Computed values

zinc-blende ZnSe [F-43m], Ti on Zn's site, charge +2, atom: Se with 1 Ti at 2.42 Å and 3 Zn at 2.57 to 2.58 Å, 2.4 Å from the defect by r²SCAN ΔSCF (remark: such values missed their lab check, which had only other elements) => core-level Se 3d binding-energy shift (relative to the perfect crystal) 0.94 eV, initial-state part of the Se 3d shift (relative to the perfect crystal) 1.09 eV, final-state (screening) part of the Se 3d shift (relative to the perfect crystal) -0.15 eV